First-principles data

Q: What does r2SCAN give for Ir on Al's site in Ga7AlAs8 [F-43m] (an ordered alloy)?
A: The nearest-neighbour Ir–As distance, charge state +2 is 2.38 Å, the displacement of Ir from the lattice site in charge state +2 is 0.05 Å, the nearest-neighbour Ir–As distance, charge state +1 is 2.39 Å, the displacement of Ir from the lattice site in charge state +1 is 0.01 Å, the nearest-neighbour Ir–As distance, charge state 0 is 2.38 Å and the displacement of Ir from the lattice site in charge state 0 is 0.15 Å.